Within rev-vdW-DF2//r2SCAN+rVV10, the reaction Ru(C6H6)(chd) → Ru(C6H6)* + chd (Ru(C6H6)(chd) = (benzene)(1,3-cyclohexadiene)ruthenium) at a full inhibitor layer of acetic acid (bound by AcOH + NH2* → C2H3O2* + NH3; 4.3 per nm²) on a-Si3N4 with 4.3 NH2/nm² and 4.3 NH/nm² (1.16 nm² cell) (remark: not checked against measurements; from a constrained structure, not a true saddle; its edge-sharing tetrahedra may be unusually reactive; one patch of a glass that a learned potential made; the constraint may raise the top; the slab has a lower form; the true top may be higher) is found to have a transition-state energy (relative to the separated reactants) of 3.22 eV, an activation barrier (from the adsorbed state) of 3.93 eV and a shift of the transition-state energy by the inhibitor (inhibited less uninhibited surface, each at its best site) of 1.41 eV.
The reaction O-H* + MoO2Cl2 → O-MoO2Cl* + HCl at a full inhibitor layer of butylphosphonic acid (bound by BuPO3H2 + OH* → PC4H10O3* + H2O; 0.7 per nm²) on SiOCH model surface of methylated a-SiO2 (2.8 Si-CH3/nm², 1.4 OH/nm²) (1.45 nm² cell) was studied in ωB97M-V//r2SCAN+rVV10 (remark: not checked against measurements; an unconfirmed saddle; one patch of a glass that a learned potential made; the slab may have a lower form), where its transition-state energy (relative to the separated reactants) equals 0.74 eV and its activation barrier (from the adsorbed state) equals 1.66 eV.